Calculated properties

- free-standing monolayer h-BN with one H-functionalized pore (six-atom ring vacancy, one H at each of the 6 rim sites) and a single NO molecule on the sheet: r2SCAN+rVV10 (remark: r2SCAN+rVV10 missed its lab check on the few such cases measured; bonds of the sheet break open; the molecule pulls one of the sheet's atoms from its place; one such state, which may not be the lowest) energy relative to the free gas (dissociated and chemisorbed) -1.56 eV